First-principles data

Q: What does r2SCAN meta-GGA give for KC3ON4H [C2/c] (no spin)?
A: The heat of formation is -0.47 eV atom⁻¹.

Task: estimate the HSE06 hybrid DFT result for BiSc(BO3)2 [R-3].
Answer: calculated minimum direct band gap 5.31 eV

Task: estimate the r2SCAN meta-GGA result for a (111)-oriented Cs6MgGe8 surface [Pa-3].
Answer: surface energy σ 0.17 J m⁻²

Task: estimate the r2SCAN meta-GGA result for a (011)-oriented Cu3OCl2 surface [Imm2].
Answer: surface energy σ 0.24 J m⁻²